Fe2Pd2NiPt5 (P1) by PET-OMat-S (machine-learned potential) -> transverse speed of sound in a polycrystal 2.135 km/s, elastic Debye temperature 287.5 K
SnO (Pmn21) by r²SCAN+rVV10 -> bulk modulus 22 GPa [observed: SnO (P4/nmm): bulk modulus = 35 GPa]
ZrTa5Mo6 (C2/m), neutral Mo vacancy (VMo) (14-fold site), relative to the pure elements, supercell of 24 atoms by r2SCAN meta-GGA -> formation energy 2.86 eV
La5Si2Te (Fmmm), neutral Si antisite on the Te site (SiTe), relative to the pure elements, supercell of 32 atoms by r2SCAN meta-GGA (remark: doubtful: this method may have relaxed the cell to another structure than the given one) -> formation energy 1.97 eV